near-interface oxygen vacancy in a-La₂O₃/a-SiO₂, 6.0 Å into the a-SiO₂ from interface 1 / DFT (r2SCAN) (remark: one site in one model; a metastable level in HSE06; the same calculation in HSE06 missed its lab check) / E(-1/-2) − EV, with EV of amorphous La₂O₃: 3.63 eV